1. intermetallic Co4Ga (I4/m, #87): HSE06 hybrid DFT DOS within ~0.2 eV of E_F 0.290 states/eV per atom, spin polarisation in the vicinity of the Fermi level -23.89 %, largest atomic spin magnetic moment 1.767 Bohr magnetons
2. Sc2Nb2Fe2SiGe3 (Cm, #8), +0.75% biaxial strain in the (100) plane: r2SCAN meta-GGA DOS within ~0.2 eV of E_F 0.652 states/eV per atom, E(ε) − E(0) 1.481 meV/atom, ⟨σ_∥⟩ (tension positive) 1.947 GPa
3. intermetallic BaSrAu3 (Amm2, #38), at 6 GPa: DFT (PBEsol) DOS within ~0.2 eV of E_F 0.452 states/eV per atom
4. Ca4Pd3Zn (Pmm2), on the lattice of Ca4Cu3Zn: r2SCAN meta-GGA DOS within ~0.2 eV of E_F 0.441 states/eV per atom
5. Pb2TeSe (P4/mmm, #123), on the lattice of Ba2TeSe: DFT (PBEsol) DOS within ~0.2 eV of E_F 0.607 states/eV per atom, Fermi velocity averaged over the Fermi surface 3.524 10⁵ m/s
6. intermetallic MgHfPtZn (P4_2/mmc, #131), +3.6% biaxial strain in the (001) plane: r²SCAN+rVV10 DOS within ~0.2 eV of E_F 0.387 states/eV per atom, ⟨σ_∥⟩ (tension positive) 3.980 GPa
7. Ta7Ru (I4/mmm): DFT-LDA DOS within ~0.2 eV of E_F 0.851 states/eV per atom
8. intermetallic Pt7Pd (Fm-3m, #225), +2.25% biaxial strain in the (001) plane: LAK DOS within ~0.2 eV of E_F 1.815 states/eV per atom